First-principles data

F-terminated amorphous HfO₂ (6.7 F nm⁻²), surface Hf atom (bonded to 3 O and 3 F, and to O of the adsorbate; 2.7 Å below the adsorbate-free surface's top heavy atom) beside intact adsorbed H2O, coverage = 0.84/nm2 by r2SCAN on r2SCAN+rVV10 geometries (remark: one small patch, and a learned potential made the glass; the surface is metastable, as it has a lower form; a bond of the surface opens) => ground-state partial charge on Hf from Bader analysis 2.70 e, net Bader charge of the core-ionized hafnium atom, core-hole charge included 2.87 e
α-quartz SiO₂ (101̄0) slab, vicinal silanol coverage 7.6 nm⁻², etch step (*O)2SiF2 + HF(g) + NH3(g) → (*O)SiF3 + *OH + NH3(g) (HF breaking the Si-O back bond, with NH3 as the proton's relay; once the site has reacted with 1 HF), cell area 1.31 nm² by transition-state theory on r2SCAN+rVV10 (remark: this method missed its lab check on barriers; a lower path may exist; a proton is already shared or passed in the adsorbed state; the products lie above the transition state) => log10 k (k in s⁻¹, reaction from the adsorbed state, 25 °C) -3.1, log10 k (k in s⁻¹, reaction from the adsorbed state, 250 °C) 3.9, log10 k (k in s⁻¹, reaction from the adsorbed state, 600 °C) 7.6